Within r²SCAN, tetragonal AlCr7 [#139] is found to have a Voigt-Reuss-Hill Poisson ratio ν_VRH of 0.294, a polycrystalline longitudinal sound velocity of 7.636 km s⁻¹, an isotropic aggregate VS of 4.128 km s⁻¹ and a θD from elastic constants of 605.2 K. Within r²SCAN, hexagonal Pd3Ti3Si2Ge [#174] is found to have a density of electronic states g(E) within roughly 0.2 eV on either side of the Fermi level of 0.500 states/eV per atom.